Simulation summary

Calculations on the H-decorated V_N near the interface between Si3N4 and the polar Al0.25Ga0.75N surfaces (1.4 Å into the Al0.25Ga0.75N from interface 1, the metal face, (0001), of Al0.25Ga0.75N against Si3N4) with hybrid DFT (HSE06) (remark: one site in one model; the passivant doesn't stay bonded at the defect; its depth differs with its charge; this method missed its lab check) yield a one third of the trace of the 69Ga hyperfine tensor A, atom with the most spin, charge state +3 of 190.6 MHz.
Calculations on near-interfacial Ga_i defect in an a-Al2O3/a-InGaZn4O7 stack (4.7 Å into the amorphous Al2O3 from interface 1, bonded to 5 O at charge +3, bonded to 1 Al + 2 O at charge +1) with hybrid DFT (HSE06) (remark: one site in one model; this method missed its lab check) yield a one third of the trace of the 69Ga hyperfine tensor A, atom with the most spin, charge state +2 of 5449.5 MHz.
With hybrid DFT (HSE06), we obtain for oxygen vacancy with 2 incorporated hydrogen atoms near the interface of amorphous SiO2 on amorphous InGaZnO4 (2.2 Å into the amorphous InGaZnO4 from interface 2) (remark: one site in one model; the passivant doesn't stay bonded at the defect; this method missed its lab check) a one third of the trace of the 69Ga hyperfine tensor A, atom with the most spin, charge state +3 of 2067.7 MHz.
Calculations on an N vacancy with added F near the interface of Si3N4 on the polar faces of GaN (3.9 Å into the GaN from interface 1, the Ga face, (0001), of GaN against Si3N4) with hybrid DFT (HSE06) (remark: one site in one model; this method missed its lab check) yield a one third of the trace of the 69Ga hyperfine tensor A, atom with the most spin, charge state +1 of 2086.6 MHz.